Ga₃Pd₄Si (space group R3, #146) by r2SCAN meta-GGA → occupation n_3p per Si atom 2.6, DOS-weighted average of E − E_F over occupied Si 3p states -4.67 eV
Nb3Br7Cl (space group P3m1) by r2SCAN+rVV10 → occupation n_4d per Nb atom 4.0, mean energy of the filled niobium 4d states measured from the valence band edge -3.06 eV, occupation n_4p per Br atom 5.3, mean energy of the filled bromine 4p states measured from the valence band edge -4.07 eV, occupation n_3p per Cl atom 5.1, mean energy of the filled chlorine 3p states measured from the valence band edge -6.24 eV
BaCoCuLaO₅ (space group P4mm, #99) by r2SCAN+U → occupation n_3d per Cu atom 9.2, mean energy of the filled copper 3d states measured from the valence band edge -3.64 eV, occupation n_3d per Co atom 6.9, mean energy of the filled cobalt 3d states measured from the valence band edge -4.41 eV, occupation n_2p per O atom 5.1, mean energy of the filled oxygen 2p states measured from the valence band edge -2.30 eV
Ac₄AuNaO₈ (space group Cmmm, #65) by r2SCAN meta-GGA → occupation n_5d per Au atom 8.7, mean energy of the filled gold 5d states measured from the valence band edge -4.14 eV, occupation n_6d per Ac atom 1.1, mean energy of the filled actinium 6d states measured from the valence band edge -1.82 eV, occupation n_5f per Ac atom 0.4, mean energy of the filled actinium 5f states measured from the valence band edge -1.27 eV
KCaBe2(BO3)2F (space group P-31c) by r2SCAN meta-GGA → occupation n_2p per F atom 5.6, mean energy of the filled fluorine 2p states measured from the valence band edge -3.82 eV
Ir₃NiSc₂ (space group R3̄m, #166) by r2SCAN meta-GGA → occupation n_3d per Sc atom 1.8, DOS-weighted average of E − E_F over occupied Sc 3d states -2.66 eV, occupation n_3d per Ni atom 8.8, DOS-weighted average of E − E_F over occupied Ni 3d states -2.23 eV, occupation n_5d per Ir atom 8.0, DOS-weighted average of E − E_F over occupied Ir 5d states -3.35 eV
As₂AuTe (space group P2/m, #10) by r2SCAN meta-GGA → occupation n_5d per Au atom 9.5, DOS-weighted average of E − E_F over occupied Au 5d states -4.89 eV, occupation n_4s per As atom 1.8, DOS-weighted average of E − E_F over occupied As 4s states -10.92 eV, occupation n_4p per As atom 3.4, DOS-weighted average of E − E_F over occupied As 4p states -3.66 eV
RbCuIrBr6 (space group C2) by r2SCAN+rVV10 → occupation n_4p per Br atom 5.4, mean energy of the filled bromine 4p states measured from the valence band edge -2.77 eV
IrNi₃Sb₄Sr₂ (space group P4̄m2, #115) by r2SCAN meta-GGA → occupation n_3d per Ni atom 9.0, DOS-weighted average of E − E_F over occupied Ni 3d states -1.84 eV, occupation n_5d per Ir atom 8.4, DOS-weighted average of E − E_F over occupied Ir 5d states -2.70 eV, occupation n_5s per Sb atom 1.7, DOS-weighted average of E − E_F over occupied Sb 5s states -10.02 eV
GaNi₈Zr₃ (space group R3m, #160) by r2SCAN meta-GGA → occupation n_4d per Zr atom 3.2, DOS-weighted average of E − E_F over occupied Zr 4d states -2.83 eV, occupation n_3d per Ni atom 8.8, DOS-weighted average of E − E_F over occupied Ni 3d states -2.25 eV, occupation n_4s per Ga atom 1.3, DOS-weighted average of E − E_F over occupied Ga 4s states -7.19 eV
Mg2FeSbO6 (space group P21/m) by r2SCAN+U → occupation n_2p per O atom 5.2, mean energy of the filled oxygen 2p states measured from the valence band edge -2.73 eV
Co₃Ge (space group Fm3̄m, #225) by r2SCAN meta-GGA → occupation n_3d per Co atom 7.9, DOS-weighted average of E − E_F over occupied Co 3d states -2.58 eV, occupation n_4s per Ge atom 1.4, DOS-weighted average of E − E_F over occupied Ge 4s states -10.28 eV, occupation n_4p per Ge atom 3.3, DOS-weighted average of E − E_F over occupied Ge 4p states -4.95 eV
AlGa₃Ni₃Pt (space group R3, #146) by r2SCAN meta-GGA → occupation n_3d per Ni atom 8.9, DOS-weighted average of E − E_F over occupied Ni 3d states -1.89 eV, occupation n_5d per Pt atom 9.0, DOS-weighted average of E − E_F over occupied Pt 5d states -4.17 eV, occupation n_4s per Ga atom 1.1, DOS-weighted average of E − E_F over occupied Ga 4s states -7.21 eV
GeHf₄Sn (space group P4/mcc, #124) by r2SCAN meta-GGA → occupation n_5d per Hf atom 3.1, DOS-weighted average of E − E_F over occupied Hf 5d states -1.60 eV, occupation n_5s per Sn atom 1.2, DOS-weighted average of E − E_F over occupied Sn 5s states -8.34 eV, occupation n_5p per Sn atom 3.0, DOS-weighted average of E − E_F over occupied Sn 5p states -3.38 eV
C₁₁H₁₅N₃O₆ (space group P1̄, #2) by r2SCAN+rVV10 → occupation n_2p per N atom 2.9, mean energy of the filled nitrogen 2p states measured from the valence band edge -5.41 eV
BiCa₂InO₆ (space group R3̄, #148) by r2SCAN meta-GGA → occupation n_6s per Bi atom 0.9, mean energy of the filled bismuth 6s states measured from the valence band edge -8.19 eV, occupation n_6p per Bi atom 1.1, mean energy of the filled bismuth 6p states measured from the valence band edge -3.52 eV, occupation n_5s per In atom 0.6, mean energy of the filled indium 5s states measured from the valence band edge -5.11 eV